First-principles data

Calculations on gaseous CrO2(OEt)2 (name: diethoxodioxochromium) with ωB97X-D3(BJ) yield a min. Cr-O distance (centre to ligand) of 1.547 Å, a maximum centre-to-ligand Cr–O distance of 1.732 Å, a narrowest O–Cr–O angle of 108 ° and a largest O–Cr–O bond angle of 112 °.